## VSn3S8, sheet, +3% biaxial strain in its plane
rSCAN results
remark: doubtful: the cells may be in different spin or electronic states, so their differences needn't come from the stated change
density of states N(E) averaged over approximately E<sub>F</sub> ± 0.2 eV: 0.355 states/eV per atom
spin polarization around the Fermi energy: 97.82 %
max. atomic spin moment m<sub>s</sub>: 1.029 Bohr magnetons

## RuPtMn2 [F-43m]
WC results
remark: not the ground state; doubtful
density of states N(E) averaged over approximately E<sub>F</sub> ± 0.2 eV: 1.406 states/eV per atom
⟨v<sub>F</sub>⟩: 2.340 10⁵ m/s
spin polarization around the Fermi energy: 12.40 %
max. atomic spin moment m<sub>s</sub>: 2.916 Bohr magnetons

## PbHgSSe [Pmm2], at 6 GPa
PBE+D3 results
density of states N(E) averaged over approximately E<sub>F</sub> ± 0.2 eV: 0.206 states/eV per atom
⟨v<sub>F</sub>⟩: 7.719 10⁵ m/s

## ZnRuP<sub>2</sub> [R3m], ε<sub>biax</sub> = +0.8% in the (0001) plane
PBEsol results
density of states N(E) averaged over approximately E<sub>F</sub> ± 0.2 eV: 0.740 states/eV per atom
⟨v<sub>F</sub>⟩: 3.636 10⁵ m/s
strain energy: 1.245 meV/atom
half-trace of the in-plane stress tensor (compression negative): 1.292 GPa

## WTiO<sub>4</sub> [Cmmm], sheared by +3.38% between the [100] and [010] axes
PBE+U results
density of states N(E) averaged over approximately E<sub>F</sub> ± 0.2 eV: 0.653 states/eV per atom
strain energy: 1.812 meV/atom
shear component of the stress tensor: 1.540 GPa

## ordered Sr<sub>0.5</sub>Ca<sub>0.5</sub>RuO<sub>3</sub> [Imm2], -1.5% strain applied along the [100] axis
PBEsol results
density of states N(E) averaged over approximately E<sub>F</sub> ± 0.2 eV: 0.540 states/eV per atom
spin polarization around the Fermi energy: -23.87 %
max. atomic spin moment m<sub>s</sub>: 0.951 Bohr magnetons
strain energy: 1.649 meV/atom
tension-positive uniaxial stress: -2.910 GPa

## Hf3Zr2N5 [R-3m]
PBEsol results
density of states N(E) averaged over approximately E<sub>F</sub> ± 0.2 eV: 0.322 states/eV per atom

## TiSeTe, freestanding sheet
revPBE results
density of states N(E) averaged over approximately E<sub>F</sub> ± 0.2 eV: 0.410 states/eV per atom

## SrCo<sub>2</sub>P<sub>2</sub> [I4/mmm]
PBE results
density of states N(E) averaged over approximately E<sub>F</sub> ± 0.2 eV: 0.694 states/eV per atom
spin polarization around the Fermi energy: 32.70 %
max. atomic spin moment m<sub>s</sub>: 0.334 Bohr magnetons

## NiAs-type MoN [P63/mmc]
optB88-vdW results
density of states N(E) averaged over approximately E<sub>F</sub> ± 0.2 eV: 0.498 states/eV per atom
⟨v<sub>F</sub>⟩: 6.602 10⁵ m/s

## Nb<sub>3</sub>Sn [Pm-3m], ε<sub>biax</sub> = -0.5% in the (111) plane
PBEsol results
density of states N(E) averaged over approximately E<sub>F</sub> ± 0.2 eV: 1.020 states/eV per atom

## Nb<sub>2</sub>SiN [P4/mmm], sheared by +1.5% between the [110] and [001] axes
r2SCAN results
density of states N(E) averaged over approximately E<sub>F</sub> ± 0.2 eV: 0.576 states/eV per atom
⟨v<sub>F</sub>⟩: 5.818 10⁵ m/s
strain energy: 0.749 meV/atom
shear component of the stress tensor: 1.149 GPa

## antiperovskite Co3SnC [Pm-3m], -1.2% biaxial strain in the (001) plane
PBEsol results
density of states N(E) averaged over approximately E<sub>F</sub> ± 0.2 eV: 0.826 states/eV per atom
spin polarization around the Fermi energy: -9.48 %
max. atomic spin moment m<sub>s</sub>: 0.561 Bohr magnetons

## Sn<sub>2</sub>PbSi [R3m]
revTPSS results
density of states N(E) averaged over approximately E<sub>F</sub> ± 0.2 eV: 0.152 states/eV per atom
⟨v<sub>F</sub>⟩: 6.118 10⁵ m/s

## GaSbP<sub>2</sub> [P-4m2], fixed GaAlP<sub>2</sub> cell
PBE results
density of states N(E) averaged over approximately E<sub>F</sub> ± 0.2 eV: 0.583 states/eV per atom

## AgTiAl<sub>2</sub> [P-6m2], fixed AgCuAl<sub>2</sub> cell
LDA results
density of states N(E) averaged over approximately E<sub>F</sub> ± 0.2 eV: 0.505 states/eV per atom
⟨v<sub>F</sub>⟩: 4.034 10⁵ m/s